DFT results

RPBE//r²SCAN+rVV10 gives the etch step (*O)2SiF2 + HCl(g) → (*O)SiClF2 + *OH (HCl breaking the Si-O back bond) on α-quartz SiO2(0001) slab terminated with 9.7 fluorine atoms per nm² (A_cell = 1.44 nm²) (remark: r2SCAN+rVV10 missed its lab check on barriers) an activation barrier (from the adsorbed state) of 1.58 eV, a transition-state energy (relative to the separated reactants) of 1.67 eV, a reverse barrier of 0.69 eV and an overall barrier (largest rise from any state to a later one) of 1.67 eV. RPBE//r²SCAN+rVV10 predicts that the reaction PH2* → PH* + H* (decomposition of an adsorbed fragment; the group's H moves to a surface Si atom that is two bonds from its site, and its P atom bonds to a surface Si atom that is bonded to its site) at the two atoms of one dimer (Si-PH2 and Si-H) on otherwise bare Si(001)-(2×1) strained +1.5% in plane (in-plane supercell area 2.44 nm²) (remark: r2SCAN+rVV10 missed its lab check on barriers; a bare dimer is flat rather than buckled in some state; a spin crossing wasn't calculated; on this stretched face a flat dimer may be lower) has an activation barrier of 1.04 eV and a reverse barrier of 0.90 eV.